{"compound": "β-Si3N4(0001) (6.0 NH2/nm², 6.0 NH/nm²)", "system": "surface N atom (bonded to H and Si, and to Si of the adsorbate; donating an H bond to N; level with the adsorbate-free surface's top heavy atom) beside the adsorbed product of the step N-SiH2(NEt2)* + NH2 → N-SiH(NH2)(NEt2)* + H (earlier: SiH2(NEt2)2 binds at N-H and loses NEt2 as HNEt2), surface coverage 0.67 nm⁻²", "method": "r²SCAN+rVV10", "remark": "the product may have lower forms", "d(N–H) [angstrom]": 1.02, "d(N–Si) [angstrom]": 1.72, "N–Si(ads) bond length [angstrom]": 1.70, "H···N distance as donor D in D–H···N [angstrom]": 2.05}
{"compound": "adsorbate-free Cu (110) facet", "system": "N atom (in NH2; bonded to 2 H, and to 2 Cu of the surface; one of 2 alike) of the adsorbed product of the step N2H4 → NH2* + NH2* (N2H4 dissociates at its N-N bond), surface coverage 0.93 nm⁻²", "method": "r²SCAN+rVV10", "remark": "the product may have lower forms", "d(N–H) [angstrom]": 1.01, "shortest adsorbate–surface N–Cu distance [angstrom]": 1.93, "maximum N–Cu bond distance to the substrate [angstrom]": 1.94, "z − z(top heavy atom of the adsorbate-free surface) [angstrom]": 1.5}
{"compound": "AlN(10-10), with one NH2 on each top Al and one H on each top N", "system": "surface N atom (bonded to 2 H and Al, and to Ti of the adsorbate; 0.1 Å above the adsorbate-free surface's top heavy atom) beside the adsorbed product of the step N-H* + TiCl4 → N-TiCl3* + HCl, coverage 1.08 per nm²", "method": "r²SCAN+rVV10", "remark": "the product may have lower forms", "d(N–H) [angstrom]": 1.02, "d(N–Al) [angstrom]": 1.88, "N–Ti(ads) bond length [angstrom]": 2.25}
{"compound": "clean m-ZrO2(-111)", "system": "N atom (bonded to 2 H and N, and to Zr of the surface) of intact adsorbed N2H4, surface coverage 0.75 nm⁻²", "method": "r²SCAN+rVV10", "d(N–H) [angstrom]": 1.02, "N-N bond distance [angstrom]": 1.45, "N–Zr bond length to the surface [angstrom]": 2.53, "z − z(top heavy atom of the adsorbate-free surface) [angstrom]": 0.9}
{"compound": "clean CoSi2(111) with the surface stacking sequence Si/Co/Si", "system": "N atom (bonded to H, N and C) of intact adsorbed benzotriazole, surface coverage 0.91 nm⁻²", "method": "r²SCAN+rVV10", "d(N–H) [angstrom]": 1.01, "N-N bond distance [angstrom]": 1.34, "d(N–C) [angstrom]": 1.37, "z − z(top heavy atom of the adsorbate-free surface) [angstrom]": 2.6}
{"compound": "surface-hydroxylated bixbyite-structured In2O3(111) bearing 3.4 bridge-bonded OH per nm²", "system": "N atom (in H3N2; bonded to H and N, and to 2 In of the surface) of the adsorbed product of the step OH* + N2H4 → NHNH2* + H2O, surface coverage 0.56 nm⁻²", "method": "r²SCAN+rVV10", "remark": "the product may have lower forms", "d(N–H) [angstrom]": 1.02, "N-N bond distance [angstrom]": 1.46, "shortest adsorbate–surface N–In distance [angstrom]": 2.35, "maximum N–In bond distance to the substrate [angstrom]": 2.41, "z − z(top heavy atom of the adsorbate-free surface) [angstrom]": 0.1}
{"compound": "α-cristobalite SiO2(101) with OSiMe3 and OH coverages of 2.4 and 2.4 nm⁻²", "system": "N atom (in a molecule with no bond to the surface; bonded to H, N and C; donating an H bond to O) of intact adsorbed benzotriazole, surface coverage 0.61 nm⁻²", "method": "r²SCAN+rVV10", "remark": "one of several forms of this termination", "d(N–H) [angstrom]": 1.01, "N-N bond distance [angstrom]": 1.35, "d(N–C) [angstrom]": 1.35, "H···O distance as donor D in D–H···O [angstrom]": 2.16, "z − z(top heavy atom of the adsorbate-free surface) [angstrom]": -1.5}
{"compound": "clean (001)-oriented C54 TiSi2 surface", "system": "N atom (bonded to H, C and Si) of intact adsorbed SiH2(NHtBu)2, surface coverage 0.64 nm⁻²", "method": "r²SCAN+rVV10", "remark": "the thin slab distorts; the surface is metastable, as it has a lower form; at best metastable, as a reacted form is lower", "d(N–H) [angstrom]": 1.01, "d(N–C) [angstrom]": 1.47, "d(N–Si) [angstrom]": 1.74, "z − z(top heavy atom of the adsorbate-free surface) [angstrom]": 3.2}
{"compound": "Si(100)-(2×1) slab with one NH2 at the same end of every dimer in a row and one H at the opposite end", "system": "surface N atom (bonded to 2 H and Si, and to B of the adsorbate; level with the adsorbate-free surface's top heavy atom) beside intact adsorbed BF3, surface coverage 0.85 nm⁻²", "method": "r²SCAN+rVV10", "d(N–H) [angstrom]": 1.02, "d(N–Si) [angstrom]": 1.85, "N–B(ads) bond length [angstrom]": 1.61}
{"compound": "bare rutile TiO2(110)", "system": "N atom (in H3N2; bonded to 2 H and N, and to Ti of the surface) of the adsorbed product of the step N2H4 → NHNH2* + H* (N2H4 dissociates at a bond to H), coverage 0.87 per nm²", "method": "r²SCAN+rVV10", "remark": "the product may have lower forms", "d(N–H) [angstrom]": 1.02, "N-N bond distance [angstrom]": 1.45, "N–Ti bond length to the surface [angstrom]": 2.29, "z − z(top heavy atom of the adsorbate-free surface) [angstrom]": 0.8}